DFT results

bare TiN(100), reaction [C4H7O]* + Ru(EtCp)2 → EtCp* + [C4H7O]Ru(EtCp)* (Ru(EtCp)2 = bis(ethylcyclopentadienyl)ruthenium) at a full inhibitor layer of butanal (bound by butanal → C4H7O* + ½ H2; 5.6 per nm²), 1.78 nm² cell by r2SCAN+rVV10 (remark: not checked against measurements; a structure isn't fully relaxed; from a constrained structure, not a true saddle) -> ΔETS (vs. separated reactants) 6.87 eV, Ea from the adsorbed state 7.71 eV
amorphous SiO2 with 4.1 OH per nm², reaction [C11H19O2]* + Mo(CO)6 → [C11H19O2]Mo(CO)5* + CO at a full inhibitor layer of 2,2,6,6-tetramethyl-3,5-heptanedione (enol) (bound by Hthd + OH* → C11H19O2* + H2O; 1.4 per nm²), less one molecule per cell,, 1.45 nm² cell by optB88-vdW//r2SCAN+rVV10 (remark: not checked against measurements; from a constrained structure, not a true saddle; one patch of a glass that a learned potential made; the slab has a lower form) -> ΔETS (vs. separated reactants) 1.73 eV, Ea from the adsorbed state 2.78 eV
Ru(0001) (clean surface), reaction Hf(OtBu)4 → Hf(OtBu)3* + OtBu* (Hf(OtBu)4 = tetrakis(tert-butoxo)hafnium) at a full inhibitor layer of butylphosphonic acid (bound by BuPO3H2 → PC4H10O3* + ½ H2; 5.7 per nm²), less one molecule per cell,, 1.57 nm² periodic slab model by optB88-vdW//r2SCAN+rVV10 (remark: not checked against measurements; a surface atom is drawn up, over an unknown barrier; from a constrained structure, not a true saddle; the reference layer relaxed to a lower form) -> ΔETS (vs. separated reactants) 6.61 eV, Ea from the adsorbed state 7.82 eV, ETS(inhibited) − ETS(uninhibited), each at its best site 8.54 eV
W(110) (clean surface), reaction [S]* + Mo(PhEt)2 → [S]Mo(PhEt)* + PhEt (Mo(PhEt)2 = bis(ethylbenzene)molybdenum) at a full inhibitor layer of butanethiol (bound by BuSH → C4H9* + S* + ½ H2; 2.7 per nm²), 1.48 nm² periodic slab model by rev-vdW-DF2//r2SCAN+rVV10 (remark: not checked against measurements; a structure isn't fully relaxed; from a constrained structure, not a true saddle) -> ΔETS (vs. separated reactants) 1.67 eV
Cu(111) (clean surface), reaction [C4H9S]* + HfCpCl3 → Cl* + [C4H9S]Hf(C5H5)Cl2 (HfCpCl3 = trichloro(cyclopentadienyl)hafnium) at a full inhibitor layer of butanethiol (bound by BuSH → C4H9S* + ½ H2; 6.1 per nm²), less one molecule per cell,, 1.48 nm² periodic slab model by optB88-vdW//r2SCAN+rVV10 (remark: not checked against measurements; from a constrained structure, not a true saddle; the top may be a constrained point on the way into the layer) -> ΔETS (vs. separated reactants) 1.29 eV, Ea from the adsorbed state 2.06 eV
amorphous Si3N4 film surface with NH2 and NH site densities of 4.3 and 4.3 nm⁻², respectively, reaction N-H* + MoO2Cl2 → N-MoO2Cl* + HCl at a full inhibitor layer of methanesulfonic acid (bound by MeSO3H + NH2* → CH3SO3* + NH3; 3.4 per nm²), 1.16 nm² periodic slab model by optB88-vdW//r2SCAN+rVV10 (remark: not checked against measurements; its edge-sharing tetrahedra may be unusually reactive; one patch of a glass that a learned potential made; the slab has a lower form) -> ΔETS (vs. separated reactants) 0.98 eV, Ea from the adsorbed state 1.79 eV, energy change of reaction from isolated reactants to adsorbed products -0.01 eV, overall energy change of reaction from isolated reactants to isolated products 0.33 eV
GeS2 (amorphous), reaction S-S + HF → S-F + H-S of one molecule with one S-S bond, minimum over the sampled bonds of this type by PBE0-D3(BJ) on r2SCAN+rVV10 geometries (remark: barely checked against measurements; a learned potential made the glass; probably about 0.2 eV too low, to judge by coupled cluster on molecules) -> barrier height ΔE‡ relative to the infinitely separated molecule and glass 2.15 eV
amorphous Al2O3 with 7.2×10¹⁴ OH/cm², reaction [C5H7O2]* + Ru(tmm)(CO)3 → [C5H7O2]Ru(tmm)(CO)2* + CO (Ru(tmm)(CO)3 = tricarbonyl(trimethylenemethane)ruthenium) at a full inhibitor layer of acetylacetone (enol) (bound by Hacac + OH* → C5H7O2* + H2O; 3.6 per nm²), 1.11 nm² periodic slab model by rev-vdW-DF2//r2SCAN+rVV10 (remark: not checked against measurements; an unconfirmed saddle; one patch of a glass that a learned potential made; the slab has a lower form) -> ΔETS (vs. separated reactants) 1.32 eV, Ea from the adsorbed state 1.82 eV
amorphous HfO2 with 6.7×10¹⁴ OH/cm², reaction O-H* + Hf(NEtMe)4 → O-Hf(NEtMe)3* + HNEtMe (Hf(NEtMe)4 = tetrakis(ethylmethylamido)hafnium) at a full inhibitor layer of acetic acid (bound by AcOH + OH* → C2H3O2* + H2O; 6.7 per nm²), less one molecule per cell,, 1.19 nm² periodic slab model by r2SCAN+rVV10 (remark: not checked against measurements; a surface atom is drawn up, over an unknown barrier; from a constrained structure, not a true saddle; one patch of a glass that a learned potential made; the true top may be higher) -> ΔETS (vs. separated reactants) 0.03 eV, ETS(inhibited) − ETS(uninhibited), each at its best site 2.19 eV
bare Mo(110), reaction Si(OH)(OtBu)3 → C12H27O4Si* + H* (by O-H scission; Si(OH)(OtBu)3 = tris(tert-butoxy)(hydroxy)silane), 1.12 nm² cell by rev-vdW-DF2//r2SCAN+rVV10 (remark: r2SCAN+rVV10 missed its lab check on barriers; crowded by its periodic images) -> ΔETS (vs. separated reactants) -1.29 eV
La2Si2O7 (amorphous), reaction La-O + H2O → La-OH + H-O of one molecule with one La-O bond, on average for 3 bonds taken as representative by rev-vdW-DF2 on r2SCAN+rVV10 geometries (remark: barely checked against measurements; a learned potential made the glass; probably about 0.2 eV too low, to judge by coupled cluster on molecules; the search is unsure in glasses with a metal; many such bonds gave no path; at some sites the attacked bond doesn't fully break; at some sites a higher saddle may lie on the way) -> barrier height ΔE‡ relative to the infinitely separated molecule and glass 0.42 eV